DFT results

HISS predicts that a Se vacancy with added O near the interface of amorphous HfO2 on monolayer WSe2 (1.6 Å into the monolayer WSe2 from interface 1) (remark: one site in one model; one charge is only metastable; the same calculation in HSE06 missed its lab check) has a (0/-2) charge transition level above the VBM of monolayer WSe2 of 2.06 eV.